Calculated properties

Within PBEsol ΔSCF on r2SCAN+rVV10 geometries, a C atom (bonded to 3 H and Si; one of 3 alike) of intact adsorbed SiMe3(NMe2) on (101)-oriented α-cristobalite SiO2 with 4.9 × 10¹⁴ surface F atoms/cm² (surface concentration Γ = 0.61 nm⁻²) (remark: not checked against measurements) is found to have a core-level C 1s binding-energy shift (relative to C bonded to 3 H and Si in gaseous SiMe3(NMe2)) of 0.73 eV.
A C atom (bonded to 2 F, and to 2 Ru of the surface) of intact adsorbed CF2 on bare Ru(0001) (coverage 0.99 per nm²) was studied in PBEsol ΔSCF on r2SCAN+rVV10 geometries (remark: not checked against measurements), where its core-level C 1s binding-energy shift (relative to C bonded to 2 F in gaseous CF2, after adding the adsorbate-free surface's work function) equals -6.23 eV.
Within r2SCAN ΔSCF on r2SCAN+rVV10 geometries, a C atom (in C2H5Zn; bonded to 2 H, C and Zn) of reacted ZnEt2 (split into C2H5Zn (on Mo) and C2H5 (on Mo)) on Mo(110), with half a layer of O in threefold hollows (2×1) (coverage 0.89 per nm²) (remark: not checked against measurements; other products may be lower) is found to have a core-level C 1s binding-energy shift (relative to C bonded to 2 H, C and Zn in gaseous ZnEt2, after adding the adsorbate-free surface's work function) of -1.25 eV, an initial-state part of the C 1s shift (relative to C bonded to 2 H, C and Zn in gaseous ZnEt2, after adding the adsorbate-free surface's work function) of 0.85 eV and a final-state (screening) part of the C 1s shift (relative to C bonded to 2 H, C and Zn in gaseous ZnEt2, after adding the adsorbate-free surface's work function) of -2.10 eV.
Within PBEsol ΔSCF on r2SCAN+rVV10 geometries, a C atom (bonded to 2 H, C and Ru) of intact adsorbed (2,4-dimethylpentadienyl)(ethylcyclopentadienyl)ruthenium on hydroxylated m-HfO2(-111) with terminal and bridging OH coverages of 2.3 and 2.3 nm⁻² (surface concentration Γ = 0.76 nm⁻²) (remark: not checked against measurements) is found to have a core-level C 1s binding-energy shift (relative to C bonded to 2 H, C and Ru in gaseous Ru(EtCp)(dmpd)) of -0.18 eV.
Within r2SCAN ΔSCF on r2SCAN+rVV10 geometries, a C atom (bonded to H, O and 2 C; one of 4 alike) of intact adsorbed Ti(OiPr)4 on clean α-Al2O3(0001) (surface concentration Γ = 0.73 nm⁻²) (remark: not checked against measurements) is found to have a core-level C 1s binding-energy shift (relative to C bonded to H, O and 2 C in gaseous Ti(OiPr)4) of -0.27 eV, an initial-state part of the C 1s shift (relative to C bonded to H, O and 2 C in gaseous Ti(OiPr)4) of 0.60 eV and a final-state (screening) part of the C 1s shift (relative to C bonded to H, O and 2 C in gaseous Ti(OiPr)4) of -0.87 eV.